Computed values

Formula; Symmetry; Case; Functional; Result
ZrTiCu; Cm; -; PBEsol+DMFT; "largest lasting moment of a d shell in the paramagnet 0.124 μB; largest instantaneous moment of a d shell 1.657 μB; mass enhancement of the quasiparticles 1.092"
Pt2Pd3; I4/mmm; neutral Pd vacancy (next to 4 Pd and 8 Pt), 25-atom cell; PBEsol+DMFT; "largest lasting moment of a d shell in the paramagnet 0.102 μB; largest instantaneous moment of a d shell 0.818 μB"
MnCN2; R-3m; P substituting for N, 1 in 16; PBEsol+DMFT; "largest lasting moment of a d shell in the paramagnet 4.785 μB; largest instantaneous moment of a d shell 4.807 μB"
Ba₃RuCu₂O₉; P3̄m1, No. 164; point defect V_O× (next to 2 Cu), supercell of 30 atoms; PBEsol+DMFT; "largest lasting moment of a d shell in the paramagnet 1.657 μB; largest instantaneous moment of a d shell 2.221 μB"